First-principles data

MgHf2O5 [Cmcm], Al on Mg's site
functional: r²SCAN with HSE06 band edges
remark: further charges may be stable
(0/+1) CTL above the VBM: 5.40 eV
(0/+1) CTL below the CBM: 1.05 eV

tetragonal Ba₂CuGe₂O₇ [#113], (201) surface, top layer O, then O, O, O, Ge, Ge and Ba₂O
functional: DFT-r2SCAN
local moment on the copper atoms nearest the surface: 0.60 μB

beta-Ga₂O₃, complex of substitutional aluminum on the gallium site and substitutional nitrogen on the oxygen site
functional: DFT-HSE06
metastable (+1/+2) CTL above the VBM: 0.33 eV
metastable (+1/+2) CTL below the CBM: 3.85 eV

hexagonal H₃NNaO₃P [#173], hydrogen self-interstitial, in equilibrium with the competing phases the host would decompose into
functional: r²SCAN with HSE06 band edges
formation energy (charge +1, Fermi level at VBM): -2.12 eV
formation energy (charge 0, Fermi level at VBM): 2.78 eV
formation energy (charge -1, Fermi level at VBM): 6.09 eV

delta′-NbN [P63/mmc], (0001) surface, ending in half a plane of Nb over N
functional: DFT-r2SCAN
outward relaxation of surface Nb atoms relative to the slab center: -0.40 angstrom

orthorhombic BiCu₃S₃ [#19], hydrogen at an interstitial site
functional: DD-RSH-CAM
(-1/+1) CTL above the VBM: 1.30 eV
(-1/+1) CTL below the CBM: 0.74 eV

SrBi2O4 [C2/m], Ni on Bi's site, site 4i at 0.42 0 0.73
functional: DFT-HSE06
zero-phonon transition energy for electron capture by the q = 0 defect: 2.18 eV
reorganization energy for electron capture by the q = 0 defect: 1.31 eV
mean phonon energy Eph for capture of an electron by the 0 charge state: 64 meV
lower-bound Huang-Rhys factor for capture of an electron by the defect with charge 0: 20.5
classical NMP barrier (e⁻ capture, initial charge state 0): 0.15 eV
emission peak energy for radiative electron capture in charge state 0: 0.87 eV

tetragonal In₂IrO₆ [#136], (100) surface, top layer O, then 2 O
functional: DFT-r2SCAN
calculated electronic band gap of the surface: 0.00 eV